B₂Ni₅ (Cmmm) (ISPIN = 1) was studied in RPA@PBEsol (remark: doubtful: it includes the strain energy of another functional's geometry), where its total energy minus that of the run with ferromagnetic starting moments equals -3.77 meV per Ni atom. K2NiPbO4 (P2/m) (spins alternating (001) planes) was studied in GAM (remark: doubtful: it includes the strain energy of another functional's geometry), where its total energy minus that of the run with ferromagnetic starting moments equals -0.80 meV per Ni atom. Within LDA, Ni₆PdPt (P-6m2) (ISPIN = 1) (remark: doubtful: it includes the strain energy of another functional's geometry) is found to have a total energy minus that of the run with ferromagnetic starting moments of 42.27 meV per Ni atom. NiPd₂ (Pnma) (ISPIN = 1) was studied in r2SCAN-L (remark: doubtful: it includes the strain energy of another functional's geometry), where its total energy minus that of the run with ferromagnetic starting moments equals 152.9 meV per Ni atom. Within HSE, Au₃Ni₄ (I4/mmm) (ISPIN = 1) (remark: doubtful: it includes the strain energy of another functional's geometry) is found to have a total energy minus that of the run with ferromagnetic starting moments of 375.0 meV per Ni atom. Within r²SCAN, NiPt (R-3m) (collinear AFM, moments changing sign from one (0001) plane to the next) (remark: doubtful: it includes the strain energy of another functional's geometry) is found to have a total energy minus that of the run with ferromagnetic starting moments of 120.1 meV per Ni atom. Within r²SCAN, LaNi₂S₄ (I4₁/a) (collinear AFM, moments changing sign from one (001) plane to the next) (remark: doubtful: the cells may differ in a second way, such as a distortion that only some of them made, so their differences needn't come from the stated change) is found to have a total energy minus that of the run with ferromagnetic starting moments of -1.74 meV per Ni atom. Within LDA, NiO₂Sb (C222₁) (ISPIN = 1) (remark: doubtful: it includes the strain energy of another functional's geometry) is found to have a total energy minus that of the run with ferromagnetic starting moments of 9.83 meV per Ni atom.